When an As vacancy near the HfO2/In-terminated InAs(001) interface (5.0 Å into the InAs from interface 1, the upper cation-terminated (001) face of InAs against HfO2, site bonded to 4 In) is calculated with DFT-HSE06 (remark: one site in one model; this method missed its lab check), the Fermi level position above the InAs VBM where the stable charge state changes between +3 and +1 is 0.03 eV, the distance below the InAs CBM of the Fermi level at which charge states +3 and +1 have equal formation energy is 0.21 eV, the (+3/+1) charge transition level above the VBM of amorphous HfO2 is 2.55 eV and the energy from the +3/+1 transition level up to the amorphous HfO2 CBM is 3.00 eV.
When H_i near Al2O3/In-terminated InAs(001) (7.1 Å into the InAs from interface 1, the upper cation-terminated (001) face of InAs against Al2O3, bonded to 1 As at charge +1, bonded to 1 In at charge -1) is calculated with DFT-HSE06 (remark: one site in one model; one charge is only metastable; its depth differs with its charge; this method missed its lab check), the Fermi level position above the InAs VBM where the stable charge state changes between +1 and -1 is 0.91 eV, the distance below the InAs CBM of the Fermi level at which charge states +1 and -1 have equal formation energy is -0.66 eV, the (+1/-1) charge transition level above the VBM of amorphous Al2O3 is 3.28 eV, the energy from the +1/-1 transition level up to the amorphous Al2O3 CBM is 2.16 eV, the Fermi level position above the InAs VBM where the stable charge state changes between 0 and -1 is 0.48 eV and the distance below the InAs CBM of the Fermi level at which charge states 0 and -1 have equal formation energy is -0.24 eV.